## perovskite-type KTaO3, stress-free, space group Pm-3m, pseudocubic axes a ≤ b ≤ c
PBEsol on r2SCAN+rVV10 geometries results
remark: not checked against measurements
a-axis Born effective charge averaged over the K atoms: 1.15 e
mean Born effective charge Z*bb of K: 1.15 e
avg. K Born effective charge (BEC, cc component): 1.15 e
a-axis Born effective charge averaged over the Ta atoms: 8.75 e
mean Born effective charge Z*bb of Ta: 8.75 e
avg. Ta Born effective charge (BEC, cc component): 8.75 e

## perovskite-type KNbO3, (001)-oriented film under +1% biaxial strain, Amm2 phase, pseudocubic axes with a ≤ b
PBEsol on r2SCAN+rVV10 geometries results
remark: not checked against measurements
a-axis Born effective charge averaged over the K atoms: 1.17 e
mean Born effective charge Z*bb of K: 1.17 e
avg. K Born effective charge (BEC, cc component): 1.14 e
a-axis Born effective charge averaged over the Nb atoms: 7.35 e
mean Born effective charge Z*bb of Nb: 7.35 e
avg. Nb Born effective charge (BEC, cc component): 8.86 e